Computed values

| Crystal | Symmetry | Theory | Result |
|---|---|---|---|
| Zr3AuZn8 | R3m | r²SCAN | electron occupation of the 4d subshell per zirconium atom 3.6; barycentre of the filled part of the Zr 4d band referenced to the Fermi energy -1.93 eV; electron occupation of the 5d subshell per gold atom 9.7; barycentre of the filled part of the Au 5d band referenced to the Fermi energy -5.16 eV; electron occupation of the 3d subshell per zinc atom 9.9; barycentre of the filled part of the Zn 3d band referenced to the Fermi energy -7.75 eV |
| monoclinic cesium tetraiodoferrate(III) | No. 14 | r²SCAN+U+rVV10 | electron occupation of the 5p subshell per cesium atom 6.0; centre of gravity of the occupied Cs 5p states with respect to the top of the valence band -7.49 eV; electron occupation of the 3d subshell per iron atom 6.1; centre of gravity of the occupied Fe 3d states with respect to the top of the valence band -5.43 eV; electron occupation of the 5p subshell per iodine atom 5.5; centre of gravity of the occupied I 5p states with respect to the top of the valence band -1.42 eV |
| orthorhombic Sc3Pt4Sn4 | No. 71 | r²SCAN | electron occupation of the 3d subshell per scandium atom 1.8; barycentre of the filled part of the Sc 3d band referenced to the Fermi energy -1.96 eV; electron occupation of the 5d subshell per platinum atom 9.1; barycentre of the filled part of the Pt 5d band referenced to the Fermi energy -3.70 eV; electron occupation of the 5s subshell per tin atom 1.4; barycentre of the filled part of the Sn 5s band referenced to the Fermi energy -8.29 eV |
| hexagonal Y3Mg3ZnGa2 | No. 189 | r²SCAN | electron occupation of the 4d subshell per yttrium atom 2.3; barycentre of the filled part of the Y 4d band referenced to the Fermi energy -1.52 eV; electron occupation of the 3d subshell per zinc atom 10; barycentre of the filled part of the Zn 3d band referenced to the Fermi energy -7.27 eV; electron occupation of the 4s subshell per gallium atom 1.3; barycentre of the filled part of the Ga 4s band referenced to the Fermi energy -6.15 eV |